Simulation summary

PtS2, sheet, on the lattice of PtSe2 by PBEsol (remark: without LO-TO splitting) => top optical phonon 318 cm-1
Nb$_4$TaN$_5$ (P$\bar{6}$m2), biaxially strained by -2.4% in the (11$\bar{2}$0) plane by r2SCAN (remark: doubtful) => energy relative to the unstrained cell 30.84 meV/atom